According to r2SCAN, Ca2PdPt4Ge3 in P-4m2 has a density of electronic states at εF of 0.43 per eV per atom.